monoclinic arsenic triselenide, H interstitial defect (H_i) by r2SCAN+rVV10 with HSE06 band edges (remark: a lower state may be missing) => (+1/-1) defect level above the top of the valence band 1.07 eV, (+1/-1) defect level below the bottom of the conduction band 0.93 eV